According to r2SCAN+rVV10, a Si dangling bond (backed by three Si, a centre of the Pb family) near the interface of SiO2/Si0.75Ge0.25(110) interface with the Si0.75Ge0.25 strained to Si (0.7 Å into the Si0.75Ge0.25 from interface 2, total charge 0, reaction: Si• + H2O → Si-OH + H) (remark: one path at one site in one model; the bonds that change differ from those named; the released atom ends up bonded, not free; the products have a lower arrangement; not checked against measurements) has a formation energy of the final state from the neutral dangling bond and gas-phase H2O of 0.21 eV.

At the LC-ωPBE level, an unsaturated bond on Ge coordinated by three O atoms close to where nitrided GeO2 meets the Ge(001) surface (5.1 Å into the amorphous GeO2 from interface 1, total charge 0, reaction: Ge• + H2O → Ge-OH + H) (remark: one path at one site in one model; the released atom ends up bonded, not free; an end point may not be fully relaxed; the path dips below its end; not checked against measurements) shows a formation energy of the final state from the neutral dangling bond and gas-phase H2O of -0.15 eV.